Simulation summary

We ran r2SCAN on a Zn atom (bonded to 3 O; 3.82 Å from the defect) at interstitial H (charge -1; as H on metal; nearest metals Ga at 1.6 Å, In at 2.2 Å, Zn at 3.5 Å, Zn at 3.8 Å and In at 4.0 Å) in low-density amorphous structure of InGaZnO₄ at 4.75 grams per cubic centimetre (remark: not checked against measurements; a learned potential made the glass; usually not the lowest form at this charge; without the cell's charged background, about 0.2 eV higher per unit of positive charge; with the core hole its sign may differ) and found that its initial-state Zn 1s core-level shift (CLS) from the mean Zn binding energy in the defect-free film is 0.59 eV and its initial-state chemical shift of the Zn 1s XPS binding energy from the same atom's defect-free value is 0.02 eV.
When a Zn atom (neighbours O at 2.00, 2.02, 2.12 and 2.39 Å; H at 1.62 Å; nearest metal Zn at 2.81 Å; 1.62 Å from the defect) at an O vacancy holding two H (charge 0; as two H on metals; the missing O was bonded to 1 In and 3 Zn; nearest metals Zn at 2.1 Å, Zn at 2.1 Å, Zn at 2.3 Å, In at 2.3 Å and Zn at 3.2 Å) in a-In-Zn-O (cation ratio In:Zn = 1:3) is calculated with r2SCAN (remark: not checked against measurements; a learned potential made the glass; with the core hole its sign may differ), the initial-state Zn 1s core-level shift (CLS) from the mean Zn binding energy in the defect-free film is 0.66 eV and the initial-state chemical shift of the Zn 1s XPS binding energy from the same atom's defect-free value is 0.44 eV.
We ran r2SCAN on a Zn atom (bonded to 4 O; 3.08 Å from the defect) at an O vacancy holding two H (charge 0; as two H on metals; the missing O was bonded to 3 In; nearest metals In at 2.0 Å, In at 2.3 Å, In at 2.8 Å, Zn at 3.5 Å and Zn at 3.6 Å) in a-In-Zn-O (cation ratio In:Zn = 1:5) (remark: not checked against measurements; a learned potential made the glass; with the core hole its sign may differ) and found that its initial-state Zn 1s core-level shift (CLS) from the mean Zn binding energy in the defect-free film is 0.22 eV and its initial-state chemical shift of the Zn 1s XPS binding energy from the same atom's defect-free value is 0.18 eV.
When a Zn atom (bonded to 4 O; 3.60 Å from the defect) at an O vacancy holding one H (charge -1; as H on metal; the missing O was bonded to 1 In, 1 Ga and 1 Zn; nearest metals Ga at 1.8 Å, Zn at 2.1 Å, In at 2.7 Å, In at 3.0 Å and Zn at 3.0 Å) in amorphous oxide with a metal composition of In:Ga:Zn = 5:1:6 is calculated with r2SCAN (remark: not checked against measurements; a learned potential made the glass; it may ionize in a larger cell; metals trap two of the electrons, and in HSE06 such forms are almost never as stable as charge +1; includes a lasting rearrangement of the glass; without the cell's charged background, about 0.2 eV higher per unit of positive charge; with the core hole its sign may differ), the initial-state Zn 1s core-level shift (CLS) from the mean Zn binding energy in the defect-free film is 0.21 eV and the initial-state chemical shift of the Zn 1s XPS binding energy from the same atom's defect-free value is 0.06 eV.